DFT results

Formula  Symmetry  Method  Remark  Result
fcc Ag(111)/orthorhombic GeAsSe(001) interface  -  r2SCAN+rVV10  this method failed a lab check: work of separation  work of separation 0.661 J m-2
Sc₂C  P3̄m1, No. 164  r2SCAN+rVV10  -  work of adhesion to Cu(111) (r2SCAN+rVV10) 3.22 J m-2; r2SCAN+rVV10 interfacial energy with Cu(111) -0.26 J m-2; wetting ratio Wad/2γ with Cu(111) (r²SCAN+rVV10) 0.866
B2 HoMg(110)/rhombohedral BaGeF₆(112̄0) interface  -  r2SCAN+rVV10  this method failed a lab check: work of separation  work of separation 2.17 J m-2
B2 HoMg(100)/cubic NaCl(100) interface  -  r2SCAN+rVV10  -  shortest nearest-neighbor distance across the interface 2.85 angstrom; dipole-induced potential shift at the interface 1.45 eV
hexagonal Cd(0001)/rhombohedral GeTe(112̄0) interface  -  r2SCAN+rVV10  this method failed a lab check: work of separation  work of separation 0.606 J m-2
orthorhombic Zn₂SnO₄(100) [spinel (110)]/antiperovskite K₃AuO(110) interface  -  r2SCAN+rVV10  -  work of separation 1.54 J m-2; shortest nearest-neighbor distance across the interface 1.82 angstrom; dipole-induced potential shift at the interface 3.07 eV
Pb₃Ca₂O₈  R3̄m, No. 166  G0W0 with the Bethe-Salpeter equation (from r2SCAN)  estimated for the indirect exciton, with the direct one at 2.33 eV  calculated optical energy gap from BSE on top of G0W0 2.24 eV
V₃Bi/a-ZrO₂  -  r2SCAN with HSE06 band edges  a learned potential made the glass; doubtful  φBp 3.78 eV
fcc Pd(100) on a zinc-blende ZnTe(100) substrate  -  r2SCAN+rVV10 with HSE06 band edges  this method failed a lab check: a barrier's change between two metals on one substrate  φBn 1.70 eV; φBp 0.332 eV
trigonal SnS₂(0001)/triclinic CaGe₂O₅(100) interface  -  r2SCAN+rVV10  -  work of separation 0.306 J m-2; shortest nearest-neighbor distance across the interface 2.76 angstrom; dipole-induced potential shift at the interface -0.173 eV
monolayer PtTeSe stacked on monolayer MoₓW₁₋ₓS₂ (x = 0.25)  -  r2SCAN+rVV10  -  adhesion energy 16.1 meV/Å^2; van der Waals gap 3.39 angstrom; interface dipole (ID) 0.0626 eV
cubic C(110)/orthorhombic Zn₂SnO₄(100) [spinel (110)] interface  -  r2SCAN+rVV10  -  shortest nearest-neighbor distance across the interface 1.42 angstrom
Nb₃Te₂  I4/mmm, No. 139  DFT-r2SCAN  -  ρ 7.60 g/cm³; decomposition energy (negative if stable) 2 meV per atom; cohesive energy per atom 5.18 eV per atom; DOS at EF 0.50 per eV per atom
monoclinic TaAs₂(100)/hexagonal NiSb(0001) interface, fit 3  -  r2SCAN+rVV10  -  shortest nearest-neighbor distance across the interface 2.27 angstrom; Φ(film) − Φ(substrate) 0.389 eV
rhombohedral RbSmO₂(0001)/hexagonal GaS(0001) interface  -  r2SCAN+rVV10  -  work of separation 0.253 J m-2; shortest nearest-neighbor distance across the interface 3.61 angstrom; dipole-induced potential shift at the interface -2.34 eV
tetragonal Ta₃B₂(100)/cubic TiN(100) interface, fit 2  -  r2SCAN+rVV10  -  work of separation 2.88 J m-2; shortest nearest-neighbor distance across the interface 2.08 angstrom; Φ(film) − Φ(substrate) 1.38 eV
Ga₂InN₃  Cmc2₁, No. 36  r2SCAN+rVV10  -  electron effective mass in the lightest direction 0.14 m_0; largest principal value of the conduction-band effective mass tensor 0.15 m_0; CB to CB+1 separation ΔE at the CBM k-point 2.69 eV; minimum energy separation to the next conduction band for states near the CBM 2.60 eV; magnitude of the exchange splitting of the conduction band edge 0.00 eV; hole effective mass in the lightest direction 1.37 m_0
bcc Mo(100)/tetragonal Fe₂B(001) interface  -  r2SCAN+rVV10  -  work of separation 5.15 J m-2; shortest nearest-neighbor distance across the interface 2.06 angstrom; Φ(film) − Φ(substrate) -1.57 eV
cubic AlAs(111)B/rhombohedral Bi₂Se₃(0001), fit 2  -  r2SCAN+rVV10 with HSE06 band edges  -  valence band step from the substrate to the film 0.683 eV; conduction band step from the substrate to the film 2.44 eV
fcc Th(111)/4H SiC(0001)B interface, fit 2  -  r2SCAN+rVV10  this method failed a lab check: work of separation  work of separation 3.98 J m-2
tetragonal TeO₂(101)/tetragonal MgF₂(100)  -  r2SCAN+rVV10 with HSE06 band edges  -  valence band step from the substrate to the film 3.42 eV; conduction band step from the substrate to the film -2.08 eV
P4/nmm PrSF(001) on F-43m BAs(110)  -  r2SCAN+rVV10 with HSE06 band edges  4f levels left out  valence band step from the substrate to the film -2.16 eV; conduction band step from the substrate to the film -1.83 eV
Lu2Ni5B4  C2/m  DFT-r2SCAN  -  calculated bandgap energy 0.00 eV
tetragonal BaAu₂O₄(110)/rhombohedral Al₂O₃(011̄2)  -  r2SCAN+rVV10 with HSE06 band edges  -  valence band step from the substrate to the film 1.45 eV; conduction band step from the substrate to the film -3.75 eV